Sc2Zr2Fe2SiGe3 (Cm) by DFT (LDA) (remark: doubtful: it includes the strain energy of another functional's geometry) → excess enthalpy over a mechanical mixture of C2/m ScZrFeGe2 and C2/m ScZrFeSi2 -18.59 meV atom⁻¹
CuLaMg4 (P-62m), neutral lanthanum vacancy (V(La)), 54-atom cell by DFT-PBEsol → DOS near EF (about ±0.4 eV) 0.654 states/eV per atom
Cr2W3(110) surface (P4/mmm), 4.3 Å film by hybrid DFT (HSE06) → work function φ 4.78 eV
Co5Pt3Ge4 (Pm) by DFT-PBEsol → net spin moment 0.29 Bohr magnetons per atom
BeInAlSe4 (I-4), neutral Al-on-Be antisite, 56-atom cell, from the pure elements by hybrid DFT (HSE06) (remark: doubtful: it includes the strain energy of another functional's geometry) → ΔEf 0.80 eV
Zn2Ni2Ge, (10-10) slab, about 14 Å thick (on the ordered crystal's own axes) by DFT-PBEsol → work function φ 4.47 eV
V3Al (Pm-3n), In substituting for Al, 12.5% In by DFT (r2SCAN) → cell parameter a 4.805 Å, average distance from the impurity site to the 12 nearest atoms 2.785 Å, ΔV_atom/V_atom 1.376 %
Cu2ScMg (Fm-3m) by r²SCAN+D3(BJ) → DOS near EF (about ±0.2 eV) 0.591 states/eV per atom, mean Fermi velocity ⟨vF⟩ 5.588 10⁵ m/s
Zn5Au(010) surface (P21/m), 4.0 Å film by DFT-PBEsol → DOS near EF (about ±0.2 eV) 0.438 states/eV per atom
Rh4Mo(110) surface (I4/m), 12.8 Å film by HSE12 → calculated band-gap energy 0.00 eV
AlNiFeTi (F-43m), neutral iron vacancy (V(Fe)), 32-atom cell by DFT (r2SCAN) (remark: doubtful) → average outward relaxation of the first-neighbor shell around the defect -0.024 Å, maximum displacement of a host atom from its unrelaxed position 0.055 Å
AuFr4Cl3 (Cmmm) by DFT (r2SCAN) → calculated widest DOS gap near the Fermi level EF 3.429 eV, calculated highest occupied to lowest unoccupied eigenvalue gap 3.429 eV
Ga2In2SSe3 (P3m1), zinc substitutional on indium (Zn(In)) (next to 1 In and 3 S), 1 in 8 by rev-vdW-DF2 (remark: doubtful: the moment doesn't fit the electron count, so bands are partly filled on this k-mesh) → net spin magnetisation per cell 0.545 Bohr magnetons, maximum site-projected spin moment 0.026 Bohr magnetons
C15 Rh2Lu (Fd-3m), neutral lutetium antisite on the rhodium site (Lu(Rh)), 24-atom cell by hybrid DFT (HSE06) → DOS near EF (about ±0.4 eV) 0.595 states/eV per atom
ZnRb2AsH (P21/m), gallium substitutional on zinc (Ga(Zn)), 1 in 6 by GW (G0W0@r²SCAN) → calculated widest DOS gap near the Fermi level EF 1.410 eV, calculated highest occupied to lowest unoccupied eigenvalue gap 1.410 eV
Sr2ZnO3 (C2/c), (001) surface, 11.8 Å film by DFT (LDA) (remark: doubtful: it includes the strain energy of another functional's geometry) → E_surf 1.14 J m⁻²
AuIn2 (Fm-3m), Ir substituting for In, 1 in 16 by DFT-PBEsol (remark: doubtful) → DOS near EF (about ±0.4 eV) 0.402 states/eV per atom
AgAu3Hg4Se4 (P-1) by PET-MAD-S 1.6 (machine-learned potential) → highest Γ-point phonon frequency of the simulation cell 225.7 1/cm
SnGaMgN3 (Cc), neutral gallium antisite on the tin site (Ga(Sn)), 36-atom cell by DFT (r2SCAN) → calculated widest DOS gap near the Fermi level EF 1.764 eV, calculated highest occupied to lowest unoccupied eigenvalue gap 0.000 eV
InZnNiPd(110) surface (F-43m), 6.5 Å film by hybrid DFT (HSE06) → calculated band-gap energy 0.00 eV
RuNb3 (Pm-3n) by AM05 → DOS near EF (about ±0.4 eV) 0.766 states/eV per atom
AlZnIr2(110) surface (Fm-3m), 12.7 Å film by DFT (LDA) (remark: doubtful) → DOS near EF (about ±0.2 eV) 0.569 states/eV per atom
GaInAsSb(110) surface (P4mm), 13.4 Å film by DFT (r2SCAN) → E_surf 0.22 J m⁻²
V2Pd3S8 (P-3m1), 2D sheet, 1 layer by r²SCAN+D3(BJ)-ATM → EA 5.16 eV
Hg3STe2(010) surface (Cmc21), 3.8 Å film by TASK → ionization energy 5.25 eV
Sr3Ga4 (Immm), (010) surface, 11.8 Å film by hybrid DFT (HSE06) → DOS near EF (about ±0.2 eV) 0.560 states/eV per atom
FeNbB4 (P6/mmm), neutral oxygen at an interstitial site (O(i)), 24-atom cell by DFT-PBEsol → DOS near EF (about ±0.4 eV) 0.353 states/eV per atom
PtRh4(101) surface (I4/m), 9.7 Å film by vdW-DF3-opt1 (remark: doubtful: it includes the strain energy of another functional's geometry) → E_surf 2.80 J m⁻²
GaIn2Sc3N6 (Pm), zirconium substitutional on scandium (Zr(Sc)) (site 3 of 3), 1 in 12 by hybrid DFT (HSE06) (remark: doubtful: it includes the strain energy of another functional's geometry) → substitutional energy 0.89 eV
CrCoP2(001) surface (P21/m), 5.8 Å film by PET-OMat-S (machine-learned potential) → E_surf 1.63 J m⁻²
Y2SiSe (R-3m), (11-20) surface, 12.1 Å film by hybrid DFT (HSE06) → DOS near EF (about ±0.2 eV) 0.198 states/eV per atom
Cu2Ti3(110) surface (I4/mmm), 4.3 Å film by HISS → DOS near EF (about ±0.2 eV) 0.525 states/eV per atom